First-principles data

r2SCAN predicts that an O atom (bonded to 4 Zn; 3.11 Å from the defect) at interstitial H (charge -1; as H on metal; nearest metals Zn at 1.7 Å, Zn at 1.7 Å, Ga at 2.9 Å, Zn at 3.1 Å and Ga at 3.4 Å) in In-Ga-Zn oxide (amorphous, 1:3:6 metal atomic ratio) (remark: not checked against measurements; a learned potential made the glass; usually not the lowest form at this charge; without the cell's charged background, about 0.2 eV higher per unit of positive charge; with the core hole its sign may differ) has a ΔE<sub>B</sub>(O 1s, initial state) with respect to the pristine-film O average of -0.38 eV and an initial-state contribution to the O 1s binding energy shift, referenced to the same atom with no defect present of 0.07 eV. r2SCAN gives an O atom (bonded to 3 Ga; 3.38 Å from the defect) at interstitial H (charge -1; as H on metal; nearest metals Ga at 1.6 Å, Ga at 1.9 Å, Ga at 2.9 Å, Ga at 3.0 Å and Ga at 3.4 Å) in Ga<sub>2</sub>O<sub>3</sub> in the amorphous state (remark: not checked against measurements; a learned potential made the glass; usually not the lowest form at this charge; includes a lasting rearrangement of the glass; without the cell's charged background, about 0.2 eV higher per unit of positive charge; with the core hole its sign may differ) a ΔE<sub>B</sub>(O 1s, initial state) with respect to the pristine-film O average of -0.64 eV and an initial-state contribution to the O 1s binding energy shift, referenced to the same atom with no defect present of -0.31 eV. r2SCAN predicts that an O atom (neighbours Ga at 1.95 Å (which has 4 O), Zn at 2.07 Å (3 O), Zn at 2.09 Å (5 O), In at 2.11 Å (4 O); 2.42 Å from the defect) at an O vacancy (charge 0; the missing O was bonded to 1 In, 1 Ga and 1 Zn; nearest metals Ga at 1.6 Å, Zn at 1.8 Å, In at 2.5 Å, Zn at 3.2 Å and Ga at 3.3 Å) in In-Ga-Zn oxide (amorphous, 1:2:1 metal atomic ratio) (remark: not checked against measurements; a learned potential made the glass; with the core hole its sign may differ) has a ΔE<sub>B</sub>(O 1s, initial state) with respect to the pristine-film O average of 0.61 eV and an initial-state contribution to the O 1s binding energy shift, referenced to the same atom with no defect present of 0.51 eV. r2SCAN predicts that an O atom (bonded to 3 Ga; 3.24 Å from the defect) at interstitial H (charge -1; as a hydroxyl; nearest metals Ga at 2.3 Å, Ga at 2.5 Å, Ga at 2.6 Å, Zn at 2.7 Å and Ga at 2.9 Å) in amorphous GaZnO_x (Ga/Zn = 5/1) (remark: not checked against measurements; a learned potential made the glass; metals trap two of the electrons; without the cell's charged background, about 0.2 eV higher per unit of positive charge; with the core hole its sign may differ) has a ΔE<sub>B</sub>(O 1s, initial state) with respect to the pristine-film O average of -0.12 eV and an initial-state contribution to the O 1s binding energy shift, referenced to the same atom with no defect present of 0.09 eV.